conversion of adsorbed CH2C(C)C(CH3)CO and adsorbed oxygen into adsorbed CHC(C)C(CH3)CO and adsorbed OH on Ru(10-15) by r2SCAN+rVV10//rev-vdW-DF2 (remark: the same calculation in rev-vdW-DF2 missed its lab check; the barrier may be far too high, as the path may not begin at the reactant's lowest pose) → transition-state energy relative to the separately adsorbed reactants 2.54 eV